According to GFN1-xTB (tight binding), a neutral Ti vacancy defect in Ti2MgO4 (space group I41/amd) (28-atom supercell) has a density of states within about 0.4 eV of the Fermi level of 0.631 states/eV per atom.

According to r2SCAN+rVV10, Na2Ti2Sb2O (space group I4/mmm) has a density of states within about 0.4 eV of the Fermi level of 0.444 states/eV per atom.

At the PBEsol level, Zr on the Nb site in WC-type niobium nitride (space group P-6m2) (1 in every 18 substituted) shows a density of states within about 0.4 eV of the Fermi level of 0.228 states/eV per atom.

At the PBEsol level, neutral antisite Si on the Ge sublattice in W2GeSi3 (space group P2/m) (24-atom supercell) shows a density of states within about 0.4 eV of the Fermi level of 0.155 states/eV per atom.

According to PBEsol, NbV2N3 (space group P-62m) has a density of states within about 0.4 eV of the Fermi level of 0.268 states/eV per atom.

According to PBEsol, Nb on the W site in W2Ta (space group Fmmm) (-1.2% (001) biaxial strain ({110} of the parent cubic lattice), 12.5% Nb-doped) has a density of states within about 0.4 eV of the Fermi level of 0.603 states/eV per atom.

At the revTPSS level, Ta2HfC3 (space group I4/mmm) shows a density of states within about 0.4 eV of the Fermi level of 0.290 states/eV per atom.

According to r²SCAN, Nb3AsP2 (space group Cm) has a density of states within about 0.4 eV of the Fermi level of 0.230 states/eV per atom.

At the PBE level, a sheet of TaZrHfSe6 shows a density of states within about 0.4 eV of the Fermi level of 0.322 states/eV per atom.

According to r²SCAN, NbTi2CN2 (space group Imm2) has a density of states within about 0.4 eV of the Fermi level of 0.357 states/eV per atom.

At the PBE level, a neutral F vacancy defect in NbZrF6 (space group Fm-3m) (32-atom supercell) (remark: doubtful) shows a density of states within about 0.4 eV of the Fermi level of 0.893 states/eV per atom.

At the PBEsol level, As substituting for Si (site 4 of 5) in Sn3Si5 (space group P1) (1 in 20) shows a density of states within about 0.4 eV of the Fermi level of 0.214 states/eV per atom.

According to GFN1-xTB (tight binding), TaSi3C4 (space group Cm) has a density of states within about 0.4 eV of the Fermi level of 0.491 states/eV per atom.

At the LDA level, In3NAs2 (space group P3m1) shows a density of states within about 0.4 eV of the Fermi level of 0.133 states/eV per atom.

According to PBEsol, NiAs-type nickel bismuthide has a density of states within about 0.4 eV of the Fermi level of 0.634 states/eV per atom.

At the r²SCAN level, vanadium on the Ta site in TaSiC2 (space group P3m1) (1 in every 9 substituted) shows a density of states within about 0.4 eV of the Fermi level of 0.393 states/eV per atom.

At the r²SCAN level, C substituting for N (next to 5 Hf and 1 Ti) in HfTiN2 (space group P4/nmm) (12.5% C) shows a density of states within about 0.4 eV of the Fermi level of 0.355 states/eV per atom.

At the SCAN level, MoSi2 (molybdenum disilicide) (space group Fmmm) shows a density of states within about 0.4 eV of the Fermi level of 0.091 states/eV per atom.

According to PBE, neutral antisite Co on the As sublattice in CoAs (cobalt arsenide) (space group Pnma) (32-atom supercell) has a density of states within about 0.4 eV of the Fermi level of 0.637 states/eV per atom, a spin polarisation near the Fermi level of -8.28 %, a net spin moment of the cell of 5.516 μB and a largest spin moment on one atom of 1.875 μB.

At the PBE level, Ti (titanium) (space group Fm-3m) shows a density of states within about 0.4 eV of the Fermi level of 1.703 states/eV per atom.

At the r2SCAN+rVV10 level, Sb on the Se site in ZrSeTe (space group P-6m2) (1 in every 8 substituted) shows a density of states within about 0.4 eV of the Fermi level of 0.333 states/eV per atom.

According to SCAN, P on the C site (next to 3 Ti and 3 Zr) in Ti2ZrC3 (space group P-3m1) (1 in every 12 substituted) has a density of states within about 0.4 eV of the Fermi level of 0.178 states/eV per atom.

According to PBE, Nb4Zr3HfN8 (space group P-6m2) has a density of states within about 0.4 eV of the Fermi level of 0.368 states/eV per atom.

According to LDA, SnIn2Au2Sb (space group Amm2) has a density of states within about 0.4 eV of the Fermi level of 0.412 states/eV per atom.

At the PBEsol level, NiAs-type iron telluride shows a density of states within about 0.4 eV of the Fermi level of 0.916 states/eV per atom, a spin polarisation near the Fermi level of -20.71 % and a largest spin moment on one atom of 1.540 μB. Experiment gives FeTe (P4/nmm) an ordered moment of 2 μB (for Fe, approximate value, slight excess Fe, neutron diffraction).

According to LDA, GeSi3C3Sn (space group P3m1) has a density of states within about 0.4 eV of the Fermi level of 0.172 states/eV per atom.

At the rSCAN level, C on the N site (next to 2 Ti and 4 Zr) in Ti4Zr4N5 (space group P-4m2) (20% C substitution) shows a density of states within about 0.4 eV of the Fermi level of 0.553 states/eV per atom.

According to RPBE, GaAl3N2As2 (space group Cmm2) has a density of states within about 0.4 eV of the Fermi level of 0.155 states/eV per atom.

At the r²SCAN level, Pd3Pt5Ge4Si4 (space group Cm) shows a density of states within about 0.4 eV of the Fermi level of 0.260 states/eV per atom.

At the PBE level, N on the C site in TaC (tantalum carbide) (space group I4/mmm) (1-in-16 doping, with -2% equibiaxial strain parallel to (001)) (remark: doubtful: the k-mesh, or the interpolation on it, may be too coarse) shows a density of states within about 0.4 eV of the Fermi level of 0.294 states/eV per atom.

According to PBEsol, cubic MoBaO3 has a density of states within about 0.4 eV of the Fermi level of 0.388 states/eV per atom.

According to LDA, Al on the Ni site in rocksalt nickel oxide (25% Al substitution) (remark: not the ground state) has a density of states within about 0.4 eV of the Fermi level of 0.658 states/eV per atom.